First-principles data

organosilicate glass (SiCOH) with 25% of its bridges as Si-CH₂-Si (Si₃₂C₁₆O₄₈H₃₂ model), reaction Si-C + H2O → Si-OH + H-C of one molecule with one Si-C bond, molecule in place ahead of cleavage of one typical 1.86 Å bond, between the attacked Si center with 3 O and 1 C ligands and a leaving C connected to 2 H and 2 Si at 106, 109 and 117 degrees to that bond | r²SCAN+rVV10 (remark: the glass is a bond-switching model) | q_Bader(attacked Si): 3.14 e | partial charge (Bader) on the leaving C: -1.53 e | atoms-in-molecules (AIM) net charge of the molecule's oxygen: -1.26 e | atoms-in-molecules (AIM) net charge of the transferred hydrogen: 0.62 e
hydrogenated amorphous silicon carbon nitride (SiCN:H) with 39 at.% H (model composition Si₃₆N₂₂C₂₈H₅₄), reaction Si-C + H2O → Si-OH + H-C of one molecule with one Si-C bond, at one 1.85 Å bond picked as typical, with the attacked Si bonded to 1 H, 1 N and 2 C, and the leaving C to 1 H and 3 Si at angles of 106°, 110° and 116° to the bond, with the molecule beside it, before it reacts | r²SCAN+rVV10 (remark: the glass is a bond-switching model) | q_Bader(attacked Si): 2.83 e | partial charge (Bader) on the leaving C: -2.11 e | atoms-in-molecules (AIM) net charge of the molecule's oxygen: -1.26 e | atoms-in-molecules (AIM) net charge of the transferred hydrogen: 0.61 e
organosilicate glass (SiCOH) with CH3/Si = 2/3 (Si₂₇C₁₈O₄₅H₅₄ model), reaction Si-O + H2O → Si-OH + H-O of one molecule with one Si-O bond, product of attack on Si with 4 O ligands, at one bond of length 1.63 Å selected for a low TS, leaving O attached to 2 Si at 126° relative to the bond | r²SCAN+rVV10 (remark: the glass is a bond-switching model) | q_Bader(attacked Si): 3.26 e | partial charge (Bader) on the leaving O: -1.45 e | atoms-in-molecules (AIM) net charge of the molecule's oxygen: -1.47 e | atoms-in-molecules (AIM) net charge of the transferred hydrogen: 0.64 e
densified amorphous SiO2, reaction Si-O + H2O → Si-OH + H-O of one molecule with one Si-O bond, at one 1.62 Å bond picked as typical, with the attacked Si bonded to 4 O, and the leaving O to 2 Si at an angle of 137° to the bond, with the molecule beside it, before it reacts | r²SCAN+rVV10 (remark: the glass is a bond-switching model; other bonds change too) | q_Bader(attacked Si): 3.27 e | partial charge (Bader) on the leaving O: -1.63 e | atoms-in-molecules (AIM) net charge of the molecule's oxygen: -1.42 e | atoms-in-molecules (AIM) net charge of the transferred hydrogen: 0.68 e
Si₄₄N₆₂H₂₆ model of a-SiN:H with 20% hydrogen content, reaction Si-N + HF → Si-F + H-N of one molecule with one Si-N bond, in the absence of the molecule, at one typical unreacted 1.76 Å bond, where the Si to be attacked has 4 N ligands and the leaving N binds 3 Si at 120° and 122° to that bond | r²SCAN+rVV10 (remark: the glass is a bond-switching model) | q_Bader(attacked Si): 3.08 e | partial charge (Bader) on the leaving N: -2.30 e
Si₃₆F₈O₆₈ model of FSG (SiOF) containing 7 atom % F, reaction Si-F + H2O → Si-OH + HF of one molecule with one Si-F bond, at one 1.58 Å bond picked as typical, with the attacked Si bonded to F at 1.58, O at 1.60, O at 1.62 and O at 1.62 Å, and the leaving F to 1 Si, at the transition state | r²SCAN+rVV10 (remark: the glass is a bond-switching model) | q_Bader(attacked Si): 3.27 e | partial charge (Bader) on the leaving F: -0.80 e | atoms-in-molecules (AIM) net charge of the molecule's oxygen: -1.40 e | atoms-in-molecules (AIM) net charge of the transferred hydrogen: 0.69 e
amorphous phase of Si₂N₂O, reaction Si-O + H2 → Si-H + H-O of one molecule with one Si-O bond, unreacted molecule next to one representative bond, d(Si–O) = 1.64 Å, ∠Si–O–Si = 157°, attacked Si bound to 1 O + 3 N, leaving O to 2 Si | r²SCAN+rVV10 (remark: a learned potential made the glass) | q_Bader(attacked Si): 3.13 e | partial charge (Bader) on the leaving O: -1.64 e | Bader charge on the attacking H atom of the molecule: 0.00 e | atoms-in-molecules (AIM) net charge of the transferred hydrogen: -0.01 e
amorphous hydrogenated silicon carbide (a-SiC:H) containing 42 at.% hydrogen (Si₄₀C₄₄H₆₀ model), reaction Si-Si + HF → Si-F + H-Si of one molecule with one Si-Si bond, at one 2.48 Å bond picked as typical, with the attacked Si bonded to 3 C and 1 Si, and the leaving Si to 3 C and 1 Si at angles of 99°, 107° and 110° to the bond, before the molecule comes | r²SCAN+rVV10 (remark: the glass is a bond-switching model) | q_Bader(attacked Si): 1.85 e | partial charge (Bader) on the leaving Si: 2.17 e
OSG (SiCOH) with one methyl group per three Si atoms (modeled as Si₃₀C₁₀O₅₅H₃₀), reaction Si-O + H2 → Si-H + H-O of one molecule with one Si-O bond, for one 1.6 Å bond taken as typical, leaving O linking 2 Si at 164°, attacked Si 4-fold coordinated by O, before uptake of the gas molecule | r²SCAN+rVV10 (remark: the glass is a bond-switching model) | q_Bader(attacked Si): 3.28 e | partial charge (Bader) on the leaving O: -1.64 e
hydrogenated amorphous silicon carbon nitride (SiCN:H) with 21 at.% H (model composition Si₄₆N₃₂C₂₆H₂₈), reaction Si-H + NH3 → Si-NH2 + H2 of one molecule with one Si-H bond, at one 1.49 Å bond picked for a low transition state, with the attacked Si bonded to 1 H and 3 C, and the leaving H to 1 Si, in the product | r²SCAN+rVV10 (remark: the glass is a bond-switching model) | q_Bader(attacked Si): 2.86 e | atoms-in-molecules (AIM) net charge of the molecule's nitrogen: -1.67 e
a-SiOC (9 at.% C, H-free, Si₄₂C₁₀O₆₄ supercell), reaction Si-O + H2O → Si-OH + H-O of one molecule with one Si-O bond, before gas exposure, at one 1.67 Å bond chosen for a low TS, where the attacked Si is 4-fold coordinated by O and the leaving O is 2-fold coordinated by Si with a bond angle of 133° | r²SCAN+rVV10 (remark: the glass is a bond-switching model) | q_Bader(attacked Si): 3.26 e | partial charge (Bader) on the leaving O: -1.61 e
amorphous Si₄₀O₄₀N₁₈C₁₀H₁₄ cell representing SiOCN with 11 at.% H, reaction Si-N + H2O → Si-OH + H-N of one molecule with one Si-N bond, at one 1.73 Å bond picked as typical, with the attacked Si bonded to 2 O, 1 N and 1 C, and the leaving N to 3 Si at angles of 116° and 118° to the bond, before the molecule comes | r²SCAN+rVV10 (remark: the glass is a bond-switching model) | q_Bader(attacked Si): 3.09 e | partial charge (Bader) on the leaving N: -2.32 e